Simulation summary

Formula; Space group; Case; Theory; Remark; Result; experiment
15R-SiC; -; pressurized to 10 GPa; DFT-PBEsol; without LO-TO splitting; highest phonon wavenumber at q = 0 (without LO–TO splitting) 965 cm-1; SiC (15R, R3m) at ambient pressure: highest zone-centre phonon 965 cm⁻¹ (Raman)
BeSrSbH; P3m1, no. 156; -; PET-OMAD-S (machine-learned potential); -; formation enthalpy -0.64 eV atom⁻¹; -
Sn5Ge4C3; P3m1; -; sX-LDA; -; calculated VBM–CBM gap 0.00 eV; -
WZn3N4; I-42m, no. 121; -; DFT-PBEsol; -; formation enthalpy -0.32 eV atom⁻¹; -